Q: What does DFT-r2SCAN give for Ti2SiGe [C2/m]?
A: The volume is 15.2 Å³/atom.

Q: What does SevenNet-l3i5 (machine-learned potential) give for Ta2NbN3 [P-6] (+1% biaxial strain in the (0001) plane)?
A: The energy relative to the unstrained cell is 3.932 meV/atom and the mean in-plane stress, positive in tension is 5.378 GPa.

Q: What does DFT-PBEsol give for Co5Cu3 [Fmm2] ((010) plane strained biaxially by -1.5%, remaining dimensions unchanged)?
A: The mean distance to the nearest neighbour is 2.424 Å, the shortest distance from Cu to its first shell of neighbours is 2.416 Å and the longest distance from Cu to its first shell of neighbours is 2.501 Å.

Q: What does PBEsol+SOC give for Mg4As2Te [P-6m2]?
A: The volume is 29.4 Å³/atom.

Task: estimate the DFT-PBE result for Sn3GeSi2N8 [Pm].
Answer: shortest distance from N to its first shell of neighbours 1.733 Å and longest distance from N to its first shell of neighbours 2.086 Å

Q: What does rigid-ion Morse (force field) give for ZrO2 [P42/nmc] (+1.2% biaxial strain in the (001) plane) (remark: doubtful)?
A: The energy relative to the unstrained cell is 7.198 meV/atom and the mean in-plane stress, positive in tension is 8.550 GPa.

Q: What does DFT-PBEsol give for MnZnO2 [P3m1] (no spin)?
A: The lattice constant a is 3.119 Å, the lattice constant c is 5.234 Å, the density is 5.737 g/cm³ and the mean distance to the nearest neighbour is 1.901 Å.

Task: estimate the mBJ result for CdZnS2 [P-4m2] (-4.5% biaxial strain in the (001) plane, other dimensions held).
Answer: theoretical band gap 3.06 eV

Task: estimate the SevenNet-0 (machine-learned potential) result for wurtzite CdTe [P63mc] (-1% biaxial strain in the (0001) plane).
Answer: energy relative to the unstrained cell 1.279 meV/atom and mean in-plane stress, positive in tension -0.562 GPa

Q: What does WC give for Sr2OS [R-3m]?
A: The theoretical band gap is 2.25 eV.

Task: estimate the rigid-ion Morse (force field) result for TiSi2O6 [C222] (C222 ordering, 67% unlike pairs).
Answer: volume 15.5 Å³/atom

Q: What does DFT-PBEsol give for Si5C3Ge2 [R3m] (10 GPa)?
A: The volume is 12.6 Å³/atom.